Simulation summary

LDA predicts that triclinic C20H16Br4FeS8Se8 [P-1, no. 2] has a net magnetic moment of 0.08 μB per atom.

LDA gives orthorhombic SnGe [Amm2, no. 38] (-1% uniaxial strain along [100]) a volume of 22.0 Å³ per atom.

PBEsol gives ScBi3Al2O9 [C2/m] a mean distance from the Al site to its 6 nearest neighbours of 1.901 Å.

PET-OMat-S (machine-learned potential) predicts that rhombohedral Ta3Nb4Ru6 [R-3m, no. 166] has a bulk modulus of 223 GPa.